First-principles data

We ran DFT-r2SCAN on migration of the Mn interstitial in tetragonal SrTiO₃ (+2 charge state, unpaired electrons: 3) (remark: If the spin changes on the way, to 5 unpaired electrons, the barrier in r2SCAN in the smaller cell could be as low as 1.53 eV) and found that its migration barrier for 3D diffusion is 1.89 eV.